Computed values

bare ruthenium(0001), reaction [C8H17S]* + Ru(EtCp)2 → EtCp* + [C8H17S]Ru(EtCp) (Ru(EtCp)2 = bis(ethylcyclopentadienyl)ruthenium) at a full inhibitor layer of 1-octanethiol (bound by OctSH → C8H17S* + ½ H2; 5.7 per nm²), less one molecule per cell,, 1.57 nm² cell by r2SCAN+rVV10 (remark: not checked against measurements; the reference layer relaxed to a lower form) -> adsorbed-product state energy with respect to the isolated reactants 1.42 eV, reaction energy between isolated reactants and isolated products 2.89 eV
amorphous HfO<sub>2</sub> surface with an OH density of 6.7 nm⁻², reaction C2F3O2* + H2O → CF3COOH + OH* at a full inhibitor layer of CF3COOH (bound by CF3COOH + OH* → C2O2F3* + H2O; 4.2 per nm²), 1.19 nm² cell by rev-vdW-DF2//r2SCAN+rVV10 (remark: r2SCAN+rVV10 missed its lab check on layers' densities and losses; one patch of a glass that a learned potential made) -> adsorbed-product state energy with respect to the isolated reactants 0.31 eV, reaction energy between isolated reactants and isolated products 0.92 eV
α-cristobalite SiO2(101) with 4.9 single silanols per nm², reaction O-H* + HfCp(NMe2)3 → O-Hf(NMe2)3* + CpH (with further changes of bonds; HfCp(NMe2)3 = (cyclopentadienyl)tris(dimethylamido)hafnium), 1.63 nm² cell by r2SCAN+rVV10 (remark: not checked against measurements; other bonds change too; the gaseous product is hardly bound there) -> adsorbed-product state energy with respect to the isolated reactants -1.45 eV
NH<sub>2</sub>/H-terminated Si(100)-(2×1) (one of each per dimer, all NH<sub>2</sub> on the same side of the dimer row), reaction Si-H* + MoOCl4 → Si-(MoOCl4·H)*, 1.18 nm² cell by optB88-vdW//r2SCAN+rVV10 (remark: not checked against measurements) -> adsorbed-product state energy with respect to the isolated reactants -0.90 eV
bare copper(111), reaction [C6H6O3P]* + HfCl4 → Cl* + [C6H6O3P]HfCl3* at a full inhibitor layer of phenylphosphonic acid (bound by PhPO3H2 → PC6H6O3* + ½ H2; 4.7 per nm²), 1.48 nm² cell by r2SCAN+rVV10 (remark: not checked against measurements; includes a rearrangement of the surface) -> adsorbed-product state energy with respect to the isolated reactants 0.28 eV
clean TiN(100) surface, reaction Cu(dmap)2 → Cu(dmap)* + dmap* (Cu(dmap)2 = bis(1-dimethylamino-2-propoxo)copper), 1.78 nm² cell by rev-vdW-DF2//r2SCAN+rVV10 (remark: not checked against measurements; a structure isn't fully relaxed) -> adsorbed-product state energy with respect to the isolated reactants -3.80 eV
Si0.5Ge0.5(100)-(2×1), with one H on each dimer atom, reaction Ge-H* + SiH3Cl → Ge-Cl* + SiH4, 1.22 nm² cell by r2SCAN+rVV10 (remark: not checked against measurements; one random arrangement of the alloy) -> adsorbed-product state energy with respect to the isolated reactants -0.07 eV, reaction energy between isolated reactants and isolated products 0.09 eV, desorption energy E<sub>des</sub> of the gas-phase product 0.16 eV
bare TaN(100) (cubic, distorted), reaction Ru(chd)(CO)3 → RuC9H8O3* (in which its C bonds to the surface's N; Ru(chd)(CO)3 = tricarbonyl(1,3-cyclohexadiene)ruthenium), 1.54 nm² cell by optB88-vdW//r2SCAN+rVV10 (remark: not checked against measurements; a structure isn't fully relaxed; its electronic state is in doubt; the ideal slab's distortion is peculiar to this cell) -> adsorbed-product state energy with respect to the isolated reactants -2.47 eV